Calculated properties

Crystal	Space group	Case	Functional	Pair binding energy (Si<sub>Hf</sub><sup>0</sup> + Sr<sub>Hf</sub><sup>-2</sup> ⇌ (Si<sub>Hf</sub>-Sr<sub>Hf</sub>)<sup>-2</sup>, energy cost of separating the pair) [eV]
monoclinic HfO<sub>2</sub>	P2<sub>1</sub>/c	pair made of Si incorporated on the Hf sublattice and Sr incorporated on the Hf sublattice	PBE0	0.99